An ordered monolayer of the thiol C6H6S (R-SH → RS* + ½ H2, R = phenyl) on pristine Al(111) was studied in r²SCAN+rVV10 on rev-vdW-DF2 geometries (remark: this kind of calculation missed its lab check), where its molecular areal density of lowest energy per molecule (candidates 3.63, 4.15 and 4.84) equals 3.63 molecules/nm².